Computed values

RPBE//r2SCAN+rVV10 run on bare (100) facet of NiO, reaction Ni* + CH3OH(g) → Ni(OCH3)* + H* (on O) at a top Ni atom (originally bonded to 5 O), 1.38 nm^2 surface supercell (remark: not checked against measurements) finished: reaction energy of the ligand's uptake = 0.73 eV
LAK on r2SCAN geometries run on amorphous oxide with a metal composition of In:Ga:Zn = 2:3:1, Ga atom (bonded to 4 O; 2.55 Å from the defect) at interstitial H (charge +1; as a hydroxyl; nearest metals Ga at 2.6 Å, In at 2.6 Å, Ga at 2.7 Å, In at 2.8 Å and In at 3.0 Å) (remark: such values missed their lab check; a learned potential made the glass) finished: quadrupole coupling C_Q of ⁷¹Ga = -25.0 MHz
r²SCAN run on cubic Mo [Im-3m, cubic], isolated [100] wire in vacuum, 1.01 nm in diameter,, 16-atom repeat unit finished: share of the bulk's bonds lost in the ideal cut (bonds of up to 3.28 Å) = 27 %, share of undercoordinated atoms in the ideal cut = 75 %
PBEsol + Boltzmann transport with a constant mean free path run on C14 Laves phase LuRe2, relaxed using the r2SCAN functional (remark: not checked against measurements) finished: transverse orbital magnetoresistance Δρ/ρ (averaged over three axes, with field times mean free path at 100 T nm) = 2.1 %, transverse orbital magnetoresistance Δρ/ρ (averaged over three axes, with field times mean free path at 1000 T nm) = 51 %, longitudinal orbital magnetoresistance Δρ/ρ (averaged over three axes, with field times mean free path at 100 T nm) = 0.78 %, longitudinal orbital magnetoresistance Δρ/ρ (averaged over three axes, with field times mean free path at 1000 T nm) = 10 %
HISS run on missing O atom near the interface of amorphous SiO2 with amorphous InGaZnO4, 3.1 Å into the amorphous InGaZnO4 from interface 2, total charge 0, reaction: the O vacancy + H2 → 2 H on its cations (remark: one path at one site in one model; an end point may not be fully relaxed; more than one step, with one saddle converged; the path dips below its start; the reactants have a lower arrangement; not checked against measurements) finished: forward barrier = 0.02 eV
PBEsol (partly with r2SCAN force constants) + T-matrix and Boltzmann transport run on wurtzite AlN, C-on-Al substitution, direction-averaged, neutral charge state, spin S = 1/2, off-site carbon, concentration 1x10^20 cm^-3 (remark: the same calculation in r2SCAN missed its lab check; leaves out scattering by the defect's spin or reorientation) finished: reduction of the lattice thermal conductivity at 300 K = 44 %, added thermal resistivity at 300 K = 2.5 m K/kW
r²SCAN run on a-InGaZnO4 at a low density of 4.75 g/cm³, In atom (bonded to 5 O; 3.22 Å from the defect) at interstitial H (charge +1; as a hydroxyl; nearest metals In at 2.7 Å, In at 2.8 Å, Zn at 2.9 Å, In at 3.2 Å and In at 3.6 Å) (remark: not checked against measurements; a learned potential made the glass; includes a lasting rearrangement of the glass; without the cell's charged background, about 0.2 eV higher per unit of positive charge; with the core hole its sign may differ) finished: initial-state In 1s binding-energy shift (relative to its element's mean in the defect-free film) = 0.29 eV, initial-state In 1s binding-energy shift (relative to the same atom without the defect) = 0.27 eV
B3LYP-D4/C-PCM run on aqueous cleavage of the Ge-Ge bond of GeH2(GeH3)-GeH3 (a cluster model of germanium) by water (helped by ethylenediamine), with 3 extra water molecules treated explicitly, 1 mol L⁻¹ etchant, direct pathway involving no adduct (remark: this method missed its lab check; ωB97M-V's barriers for Ge and SiGe are far above those from measured etch rates) finished: Gibbs energy rise at 25 °C (between the two points that set ωB97M-V's barrier) = 122.4 kJ/mol